formula & theory & remark & result \\
\hline
amorphous N$_{31}$Si$_{69}$ (density 2.279 g/cm³) & r2SCAN+rVV10 & a learned potential made the glass & Young modulus 126 GPa; mean coordination 3.62; avg. bond length 2.072 angstrom; ΔE$_{f}$ -0.359 eV per atom; hydrostatic stress (compression positive) -4.8 GPa \\
amorphous Ge25Se39Te36 & r2SCAN+rVV10 & a learned potential made the glass & dens. 4.828 g/cm3; Young modulus 18.2 GPa; mean coordination 2.52; avg. bond length 2.514 angstrom; ΔE$_{f}$ -0.0772 eV per atom \\
amorphous ZnO-WO$_{3}$-In$_{2}$O$_{3}$ (molar ratio 71.7:21.4:7) & r2SCAN+rVV10 & a learned potential made the glass & dens. 6.319 g/cm3; Young modulus 79.7 GPa; ⟨CN_cation⟩ 4.63; avg. bond length 1.983 angstrom; ΔE$_{f}$ -1.82 eV per atom \\
amorphous Te$_{50}$Ge$_{31}$Se$_{19}$ & r2SCAN with HSE06's shift & a learned potential made the glass; this method failed a lab check: Tauc gap, between like materials & computed optical band gap E$_{g}$ from the Tauc plot 0.742 eV \\
amorphous Sb$_{57}$Se$_{28}$Ge$_{10}$S$_{5}$ & r2SCAN+rVV10 & a learned potential made the glass & dens. 5.501 g/cm3; Young modulus 26.4 GPa; mean coordination 2.86; avg. bond length 2.718 angstrom; ΔE$_{f}$ -0.0259 eV per atom \\
amorphous Ge42Ga26Se32 & r2SCAN+rVV10 & a learned potential made the glass & dens. 5.055 g/cm3; Young modulus 62.8 GPa; mean coordination 3.59; avg. bond length 2.471 angstrom; ΔE$_{f}$ -0.193 eV per atom \\
amorphous S$_{50}$Se$_{41}$Ge$_{9}$ & r2SCAN & a learned potential made the glass & static dielectric constant ε$_{0}$ 6.01 \\
amorphous Sb$_{41}$S$_{36}$Se$_{23}$ & r2SCAN+rVV10 & a learned potential made the glass & dens. 4.553 g/cm3; Young modulus 20.1 GPa; mean coordination 2.52; avg. bond length 2.558 angstrom; ΔE$_{f}$ -0.198 eV per atom \\
amorphous Ge20Ga8Te56Se16 & r2SCAN+rVV10 & a learned potential made the glass & dens. 5.189 g/cm3; Young modulus 20.1 GPa; mean coordination 2.67; avg. bond length 2.615 angstrom; ΔE$_{f}$ -0.0705 eV per atom \\
amorphous ZrO$_{2}$-TiO$_{2}$-HfO$_{2}$ (molar ratio 51:32:17) & r2SCAN & a learned potential made the glass & static dielectric constant ε$_{0}$ 22.4 \\
amorphous Ta$_{2}$O$_{5}$-PbO (molar ratio 35.1:64.9) & r2SCAN & a learned potential made the glass & static dielectric constant ε$_{0}$ 21.8 \\
amorphous Zr$_{54}$Ca$_{46}$ & r2SCAN & a learned potential made the glass & dens. 3.508 g/cm3; mean coordination 12.0; avg. bond length 3.521 angstrom; ΔE$_{f}$ 0.223 eV per atom \\